DFT results

Calculations on a Co-for-Mg substitution in BaMgBiF in #129 with r2SCAN+rVV10 with HSE06 band edges yield a unpaired electrons (charge 0) of 3 and a unpaired electrons (charge -1) of 2.
With r²SCAN, we obtain for rutile tin(IV) oxide(101) surface in #136 (top layer O, then Sn) a filled surface states above valence top of 0.26 eV, an empty surface states below conduction bottom of 0.17 eV and a tensile surface stress averaged over directions of 2.9 N/m.